formula; space group; case; functional; remark; result
CaYSe2; P4/mmm; -; AM05; -; "density of states within about 0.2 eV of the Fermi level 0.306 states/eV per atom; mean Fermi velocity 7.816 10⁵ m/s; energy relative to the R-3m structure 2.89 meV/atom"
Zr6CuZn; Pm-3; -; r²SCAN; -; density of states within about 0.2 eV of the Fermi level 1.069 states/eV per atom
TaSi2; C2/m; uniaxial strain ε = -1% along [001]; r²SCAN; -; "density of states within about 0.2 eV of the Fermi level 0.528 states/eV per atom; energy relative to the unstrained cell 1.164 meV/atom; uniaxial stress, positive in tension -2.287 GPa"
HfZr2N; Cmc21; -; r²SCAN; -; density of states within about 0.2 eV of the Fermi level 0.602 states/eV per atom
Co2Pt3Cu2; R3m; -; rMS-RPBEl; -; "density of states within about 0.2 eV of the Fermi level 0.657 states/eV per atom; spin polarisation near the Fermi level -38.21 %; largest spin moment on one atom 1.972 μB"
Ir7Sn; Fm-3m; -; r²SCAN; doubtful: the average over energy may be far from the value at the Fermi level itself, and can even change the other way; density of states within about 0.2 eV of the Fermi level 0.743 states/eV per atom
CrAs2Se6; R3; in the CrP2Se6 lattice; TM; -; "density of states within about 0.2 eV of the Fermi level 0.640 states/eV per atom; spin polarisation near the Fermi level 49.36 %; largest spin moment on one atom 2.733 μB"
Ag2HgPbS2Te2; C2; -1% uniaxial strain along [010]; GGA-PBEsol; -; "density of states within about 0.2 eV of the Fermi level 0.252 states/eV per atom; energy relative to the unstrained cell 0.160 meV/atom; uniaxial stress, positive in tension -0.179 GPa"
FeCo3; Pm-3m; -; PBEsol+SOC; -; "density of states within about 0.2 eV of the Fermi level 1.128 states/eV per atom; largest spin moment on one atom 2.499 μB; largest orbital moment on one atom, in size 0.073 μB"
InTe; Fm-3m; uniaxial strain ε = +1% along [110]; GGA-PBEsol; -; "density of states within about 0.2 eV of the Fermi level 0.463 states/eV per atom; mean Fermi velocity 10.06 10⁵ m/s; energy relative to the unstrained cell 0.389 meV/atom; uniaxial stress, positive in tension 0.419 GPa"
Rh2Au; P-3m1; -; HSE; -; "density of states within about 0.2 eV of the Fermi level 0.713 states/eV per atom; mean Fermi velocity 5.782 10⁵ m/s"
La2Rh4CoBi3; P-4m2; -; HISS; -; "density of states within about 0.2 eV of the Fermi level 0.389 states/eV per atom; largest spin moment on one atom 2.118 μB"
TiNiGe; P-62m; +1.6% biaxial strain parallel to (10-10); revTPSS; -; density of states within about 0.2 eV of the Fermi level 0.680 states/eV per atom
Ti2NbSiGe5; C2; -; r²SCAN; -; density of states within about 0.2 eV of the Fermi level 0.315 states/eV per atom
Ni2CuSn; P4/mmm; -; GGA-PBEsol; -; "density of states within about 0.2 eV of the Fermi level 0.554 states/eV per atom; mean Fermi velocity 4.604 10⁵ m/s; shear modulus (Hill average) 66.45 GPa; Young's modulus (Hill average) 176.5 GPa; elastic constant C11 238.0 GPa; elastic constant C12 125.2 GPa"
La2Li3AlGe4; P-4m2; -; SCAN+rVV10; -; density of states within about 0.2 eV of the Fermi level 0.091 states/eV per atom
CoIrGeSi3; R3m; -; r²SCAN; -; "density of states within about 0.2 eV of the Fermi level 0.314 states/eV per atom; shear modulus (Hill average) 58.43 GPa; Young's modulus (Hill average) 156.9 GPa; elastic constant C11 243.9 GPa; elastic constant C12 136.9 GPa; elastic constant C13 130.3 GPa"
W2Zr3C5; R-3m; -; TM; -; density of states within about 0.2 eV of the Fermi level 0.268 states/eV per atom
HfTa2Fe3; P4/mmm; -; WC; -; "density of states within about 0.2 eV of the Fermi level 0.750 states/eV per atom; spin polarisation near the Fermi level 67.95 %; largest spin moment on one atom 1.002 μB"
Rb2KAs; P6_3/mmc; -; GGA-PBEsol; -; density of states within about 0.2 eV of the Fermi level 0.587 states/eV per atom
Ir2Ag3; R-3m; -; GGA-PBEsol; -; density of states within about 0.2 eV of the Fermi level 0.941 states/eV per atom
ScAl2B6; P6/mmm; -; DFT-LDA; -; density of states within about 0.2 eV of the Fermi level 0.181 states/eV per atom
Ba2CaAu; Pmmn; -2.4% biaxial strain parallel to (100); OFR2; -; density of states within about 0.2 eV of the Fermi level 1.165 states/eV per atom
GdCuSi; P6_3/mmc; -1.5% biaxial strain parallel to (10-10); r²SCAN; -; "density of states within about 0.2 eV of the Fermi level 0.301 states/eV per atom; spin polarisation near the Fermi level 61.78 %; largest spin moment on one atom 6.823 μB"